Calculated properties

We ran r2SCAN-D4//ωB97X-D3(BJ) on the gas-phase formation of MoO2(NH2)2 and HBr from MoO2(NH2)Br and NH3 by protonolysis (remark: the same calculation in ωB97M-V missed its lab check on transition metals' reaction enthalpies) and found that its ΔHr(T = 298 K) is 67.6 kJ/mol. We ran RPBE on diffusion of the Si vacancy along the coincidence interface of tetragonal MoSi2(110) with β-Si3N4(0001) (periodic interface cell with 3:1 surface cells, 29.9° between the lattices, Si3N4 strain 3.1% × 2.8%) (remark: the same calculation in r2SCAN missed its lab check; an idealized interface) and found that its E_segr vs the same defect in bulk MoSi2 (<0 = bound) is -0.11 eV. We ran DFT-HSE06 on F incorporated on the O sublattice paired with Ti incorporated on the Hf sublattice in o-hafnium oxide (Pca2_1) (charge 0, spin 1/2, on the O site with 3 Hf at a mean 2.10 Å, about C1 symmetry, nucleus: Hf with 7 O at 2.04 to 2.23 Å, 3.33 Å from the atom with the most spin) (remark: the electron may be partly the host's own) and found that its Voronoi spin population of the atom is 0.002 electrons and its d-projected spin magnetization within the atom's PAW sphere is 0.001 electrons. We ran r2SCAN ΔSCF on r2SCAN+rVV10 geometries on a Cl atom (in Cl2Hf; bonded to Hf; accepting an H bond from O; one of 2 alike) of the adsorbed product of the step O-HfCl3* + H → O-HfCl2* + HCl (earlier: HfCl4 binds at O-H and loses Cl as HCl) on α-cristobalite SiO2(101) with 4.9 single silanols per nm² (coverage 0.61 per nm²) (remark: not checked against measurements; the product may have lower forms) and found that its ΔBE(Cl 2p3/2) vs. Cl bonded to Hf in HfCl4(g) is -1.79 eV, its ΔBE_initial(Cl 2p3/2) vs. Cl bonded to Hf in HfCl4(g) is -1.06 eV and its final-state term of ΔBE(Cl 2p3/2) vs. gas-phase HfCl4 (reference Cl bonded to Hf) is -0.73 eV. We ran DFT-HSE06 on S incorporated on the As sublattice paired with an In vacancy in CuAu-type InGaAs2 (chemically ordered alloy, most stable configuration at every charge state) (remark: not checked against measurements) and found that its V_rel (q = -1, EF = VBM) is -27.8 Å3, its relaxation volume (charge state -1, electron reservoir at the CBM) is -44.5 Å3, its slope of defect formation energy vs. (001) biaxial tensile strain, charge state -1, Fermi level at VBM is 226 meV/%, its minimum strain derivative of the defect formation energy over orientations, uniaxial tension along [100] of the tetragonal cell, charge state -1, Fermi level at the VBM is 65 meV/% and its maximum strain derivative of the defect formation energy over orientations, uniaxial tension along [100] of the tetragonal cell, charge state -1, Fermi level at the VBM is 156 meV/%. We ran r2SCAN on r2SCAN+rVV10 geometries on a surface Si atom (bonded to 2 Si and 4 Ti, and to Si of the adsorbate; 0.2 Å below the adsorbate-free surface's top heavy atom) beside intact adsorbed SiH2(NHtBu)2 on clean C54 TiSi2(001) surface (adsorbate coverage of 0.64 per nm²) (remark: the thin slab distorts; the surface is metastable, as it has a lower form; at best metastable, as a reacted form is lower) and found that its net Bader charge of the silicon atom in the ground state is -0.64 e and its Bader charge of Si with the core hole (hole charge included) is -1.41 e. We ran HSE06-D3(BJ)//r2SCAN+rVV10 on the reaction SiH3(g) + H* → SiH4(g) (abstraction by a radical) at a surface C atom on H-terminated (110) face of diamond (1.07 nm² supercell) (remark: r2SCAN+rVV10 missed its lab check on barriers) and found that its activation energy from the adsorbed state is 0.60 eV, its apparent barrier referenced to separated reactants is 0.32 eV, its Ea,rev (from adsorbed products) is 0.33 eV and its Ea,overall incl. desorption (largest energy increase from any state to a later one) is 0.60 eV. When the reaction Si-O + HF → Si-F + H-O of one molecule with one Si-O bond in Y2Si2O7 in non-crystalline form (representative scissile bond of 1.64 Å, attacked Si center 4-fold coordinated by O, departing O 2-fold by Si with a bond angle of 134°) is calculated with r2SCAN+rVV10 (remark: barely checked against measurements; a learned potential made the glass; other bonds change too; probably about 0.2 eV too low, to judge by coupled cluster on molecules; the search is unsure in glasses with a metal; leaves out any barrier to the bond's final parting), the reaction barrier measured from the free molecule and the empty glass is 1.01 eV. When a Ru atom (bonded to 4 O, and to N of the surface) of intact adsorbed RuO4 on clean cubic TaN(100) in a distorted geometry (adsorbate coverage of 0.65 per nm²) is calculated with PBEsol ΔSCF on r2SCAN+rVV10 geometries (remark: its lab check passed, but had no case like this; the thin slab distorts; the surface is metastable, as it has a lower form; partly dissociated, with a bond stretched by over 18%; may be in another magnetic state; the slab is probably too thin, so it may be 0.4 eV off; its calibration, in a metal, may not carry over; a bond of the surface opens; less sure for a transition metal in a compound), the EB(Ru 3d5/2) (EF = 0, calibrated to one experimental line) is 279.61 eV. When Ga incorporated on the Al sublattice paired with Hf incorporated on the Al sublattice in wurtzite aluminum nitride (charge 0, spin 1/2, about C1 symmetry, nucleus: Al with 4 N at 1.90 to 1.92 Å, 2.98 Å from the atom with the most spin) is calculated with DD-PBE0 on HSE06 geometries (remark: the isotropic part lacks core polarization), the ²⁷Al Fermi contact coupling A_iso is 8.46 MHz and the axial part b of the aluminum-27 hyperfine interaction (A∥ = A_iso + 2b) is 8.02 MHz. We ran RPBE at r2SCAN's lattice on Si on Ge's site next to Si on Ge's site in alpha-quartz GeO2 (P3121) (charge 0, C1 symmetry, local vibrational mode: the 3rd highest of 16) (remark: its lab check passed, but had no case like this; may lie within the host's longitudinal optical band) and found that its ω_harm is 982 cm⁻¹. When the gas-phase formation of Al(C2H5)2(CH3S) and C2H6 from Al(C2H5)3 and CH3SH by protonolysis is calculated with ωB97M-V//ωB97X-D3(BJ) (remark: this method missed its lab check on activation energies), the activation enthalpy at 298 K relative to the separated reactants on the singlet surface is 9.2 kJ/mol. We ran rev-vdW-DF2 with HSE06 band edges on Ce on Al's site in Ga3AlP4 (P-43m) (an ordered alloy, with the pure elements as reservoirs) (remark: not checked against measurements) and found that its E_form (EF at midgap) is 1.75 eV and its most stable charge state with the Fermi level at midgap is 0.00 e. We ran DFT-PBEsol on randomly distributed substitutional Zn on Mo sites in molybdenum (Im-3m) (c = 6.0/100 per lattice site) and found that its atomic RMSD from ideal lattice sites is 0.04 angstrom and its largest eigenvalue of the strain tensor relative to the volume-matched perfect crystal, in any cell, accurate to within 2 points is 0.1 %. When Ir migration by the vacancy mechanism in Ti2CN (I41/amd) (an ordered alloy, on Ti's site, paired with a vacancy of Ti) is calculated with optB86b-vdW on r2SCAN geometries (remark: not checked against measurements), the Eb(solute–vacancy), with Eb > 0 for attraction is 0.37 eV. When gaseous FeF3 (name: iron trifluoride) is calculated with binary-encounter-Bethe (BEB) theory on G0W0 levels//ωB97X-D3(BJ) (remark: not checked against measurements), the electron collisional ionisation rate coefficient in a Maxwellian plasma with kT_e = 2 eV is 2.1e-17 m³/s, the electron collisional ionisation rate coefficient in a Maxwellian plasma with kT_e = 3 eV is 3.4e-16 m³/s, the electron collisional ionisation rate coefficient in a Maxwellian plasma with kT_e = 5 eV is 3.8e-15 m³/s and the electron collisional ionisation rate coefficient in a Maxwellian plasma with kT_e = 10 eV is 2.9e-14 m³/s. We ran LDA on r2SCAN+rVV10 geometries on a short-circuited TiN(111)/Al0.67Sc0.33N(0001)/TiN(111) capacitor with a wurtzite film and Ti-terminated electrodes (8 cation planes thick, ordered alloy with zigzag chains of the rarer cation, rock-salt TiN strained to fit the film, single domain, with Al in place of the metal of the electrode's first plane at its top interface, polarized away from the top interface) (remark: not checked against measurements; the electrode is strained by up to 5.6%; an interface reacted) and found that its top-interface electron barrier change from the unmodified interface is -0.20 eV. We ran a mean-field microkinetic model on optB88-vdW//rev-vdW-DF2 (worse than guessing on published processes) on thermal ALD of Ni on Ni(111) from Ni(tmeda)Cl2, then AlH3(N(CH3)3) (doses: 10 Pa for 2 s then 100 Pa for 10 s, with 5 s purges, tmeda: tetramethylethylenediamine) (remark: this model missed its lab check; the model has no sink for the precursor's carbon, so any that stays limits growth; no growth of Ni, with solid C favoured; that may be false, as this functional puts deposition too far uphill; the co-reactant alone keeps depositing its own metal) and found that its net Ni gain per ALD cycle at a substrate temperature of 100 °C is 0.00 atoms/nm². We ran HISS on interstitial Si in diamond cubic Si (Fd-3m) (net spin 1 μB at charge +1 and 0 μB at charge 0, in a metastable form at charge 0) (remark: one charge is never the lowest (negative U); one vibration describes it poorly; such barriers missed their lab check, and real ones can be far lower) and found that its Marcus barrier for electron capture in charge state +1 is 0.02 eV and its Marcus activation energy for hole capture by the defect in charge state 0 is 0.25 eV. When a C atom (in C8H21N3Ta; bonded to 2 H, N and C; one of 2 alike) of the adsorbed product of the step N-Ta(NtBu)(NEt2)2* + NH3 → N-Ta(NtBu)(NH2)(NEt2)* + HNEt2 (earlier: Ta(NtBu)(NEt2)3 binds at N-H and loses NEt2 as HNEt2) on β-Si3N4(0001) (6.0 NH2/nm², 6.0 NH/nm²) (adsorbate coverage of 0.67 per nm²) is calculated with HSE06 ΔSCF on r2SCAN+rVV10 geometries (remark: not checked against measurements; the product may have lower forms), the core-level C 1s binding-energy shift (relative to C bonded to 2 H, N and C in gaseous Ta(NtBu)(NEt2)3, a mean over 6 such atoms) is -0.73 eV. We ran DFT-PBEsol on the band of the antisymmetric Mo-F stretch of F bonded to Mo (one mode per cell) at the reacting site after the step O-H* + O-MoF5* → (O)2MoF4* + HF (earlier: MoF6 binds at O-H and loses F as HF) on hydroxylated α-Al2O3(0001) (15.3 bridging OH/nm²) (1.4 nm² surface cell) (remark: not checked against measurements; the product may have lower forms; less sure, as it couples to atoms that were held; rough, from few k-points) and found that its IR intensity per cell summed over both in-plane directions is 50 km/mol. When an O atom (bonded to 1 In, 1 Ga and 1 Zn; 2.68 Å from the defect) at interstitial H (charge -1; as a hydroxyl; nearest metals Ga at 2.4 Å, Ga at 2.7 Å, In at 2.8 Å, In at 3.0 Å and Ga at 3.1 Å) in amorphous In-Ga-Zn oxide (In:Ga:Zn = 1:4:1) is calculated with HSE06 on r2SCAN geometries (remark: such values missed their lab check; a learned potential made the glass; metals trap two of the electrons, and in HSE06 such forms are almost never as stable as charge +1; the sign means little, as η is near 1), the ¹⁷O quadrupolar coupling constant C_Q is -4.80 MHz. When the reaction Zr(CH3O)(MeCp)2(CH3)(g) + Si2H6(g) → ZrSi2(s) + MeCpH(g) + cyclo[C(CH2)CHCHCHCH](g) + 1/2 C2H4(g) + HCHO(g) + 4 H2(g) (MeCpH: 1-methylcyclopentadiene) is calculated with RPBE//rev-vdW-DF2 (remark: this method missed its lab check, putting depositions too far uphill), the reaction energy (electronic) is 3.58 eV, the Gibbs reaction energy at 200 °C, all gases at 1 bar each is -0.26 eV, the Gibbs reaction energy at 300 °C, all gases at 1 bar each is -0.95 eV and the Gibbs reaction energy at 400 °C, all gases at 1 bar each is -1.64 eV. When gaseous SiHEt3 (name: triethylsilane) is calculated with binary-encounter-Bethe (BEB) theory on G0W0 levels//ωB97X-D3(BJ) (remark: not checked against measurements), the electron collisional ionisation rate coefficient in a Maxwellian plasma with kT_e = 2 eV is 4.2e-16 m³/s, the electron collisional ionisation rate coefficient in a Maxwellian plasma with kT_e = 3 eV is 4e-15 m³/s, the electron collisional ionisation rate coefficient in a Maxwellian plasma with kT_e = 5 eV is 2.8e-14 m³/s and the electron collisional ionisation rate coefficient in a Maxwellian plasma with kT_e = 10 eV is 1.5e-13 m³/s. We ran HISS on a Si dangling bond (backed by three O) with added Br near the interface of SiO2 on Si(110) (4.3 Å into the amorphous SiO2 from interface 2) (remark: one site in one model; the site was built around H, so may be tight; a lower structure may be missing; not checked against measurements) and found that its passivation energy relative to Br2 molecules (negative if exothermic) with the Fermi level at Si midgap is -2.44 eV and its defect passivation energy with HBr as the reactant and 1/2 H2 as the byproduct (Fermi energy at the center of the silicon bandgap, negative if exothermic) is -1.88 eV. We ran optB88-vdW//rev-vdW-DF2 on AlH3(N(CH3)3) adsorbed on Ru(0001) precovered with 3.1 Me-amd per nm² (1.59 nm² cell, Me-amd: N,N'-dimethylacetamidinate) (remark: the same calculation in rev-vdW-DF2 missed its lab check on clean surfaces; it may split as it lands; the clean surface's cell may differ in width) and found that its adsorption energy relative to that on the clean surface (positive = destabilized) is 1.84 eV. We ran detailed balance with unit sticking on r2SCAN+rVV10//rev-vdW-DF2 on a SiH2I2 surface species on ScSi(010) with Sc and Si in the topmost layer (axis lengths c < a < b) (remark: the same calculation in rev-vdW-DF2 missed its lab check on binding energies; an adsorbate has partly split; some starts fell apart, so it may be short-lived) and found that its log10 of the thermal desorption rate constant k_des in s⁻¹ at 200 °C is -18.2, its log10 of the thermal desorption rate constant k_des in s⁻¹ at 300 °C is -12.2 and its log10 of the thermal desorption rate constant k_des in s⁻¹ at 400 °C is -8.0. We ran RPBE on rescaled rev-vdW-DF2 geometries on subsurface N_i in Ti(0001) (1.9 N nm⁻², minimum-energy site for 2.15 Å ≤ depth ≤ 4.3 Å) (remark: the same calculation in rev-vdW-DF2 missed its lab check on pure metals; magnetic, but relaxed without spin) and found that its absorption energy of N relative to NH3(g) − 3/2 H2(g) (negative = exothermic) is -2.63 eV and its relative energy vs. surface N is -0.98 eV. When the addition reaction MoO2(acac)2 + CH3OH → MoO(CH3O)(acac)2(OH) in the gas phase (acac: acetylacetonate) is calculated with transition-state theory with Eckart tunneling on ωB97M-V//ωB97X-D3(BJ) (remark: not checked against measurements; part of the path wasn't followed, so the barrier may be higher; may be far slower at low pressure), the log10 of the fraction of collisions leading to reaction at 100 °C (high-pressure limit) is -19.0, the log10 of the fraction of collisions leading to reaction at 200 °C (high-pressure limit) is -16.4, the log10 of the fraction of collisions leading to reaction at 300 °C (high-pressure limit) is -14.6 and the log10 of the fraction of collisions leading to reaction at 400 °C (high-pressure limit) is -13.3. When a surface O atom (bonded to 2 La, and to Mo of the adsorbate; 1.0 Å above the adsorbate-free surface's top heavy atom) beside intact adsorbed MoF6 on La2O3(0001) (hexagonal phase, clean surface) (adsorbate coverage of 0.83 per nm²) is calculated with r2SCAN+rVV10 (remark: partly dissociated, with a bond stretched by over 18%; at best metastable, as a reacted form is lower; a bond of the surface opens), the O-La bond length (min) is 2.62 angstrom, the longest O–La bond length is 2.70 angstrom and the O(surface)-Mo(adsorbate) bond distance is 1.74 angstrom. We ran r2SCAN+rVV10 on rev-vdW-DF2 geometries on an ordered monolayer of the phosphonic acid C10H6F17O3P (R-PO(OH)2 → RPO3H* + ½ H2, R = 1H,1H,2H,2H-perfluorodecyl) on Cu(111) (clean surface) (2.6 × 10¹⁴ molecules/cm², 1 per cell) (remark: this kind of calculation missed its lab check; such changes were mostly too negative) and found that its work function shift relative to the uncoated surface is -0.23 eV. When InGaZnO4 (R3m) with B on 6.25% of the Ga sites (7.7×10²⁰ cm⁻³) (crystal with Ga and Zn in separate layers, periodic array of neutral dopants, at the undoped r2SCAN lattice, site symmetry m, no spin-orbit coupling) is calculated with LAK on r2SCAN geometries (remark: not checked against measurements), the number of free carriers per dopant atom in the host bands is 0.00.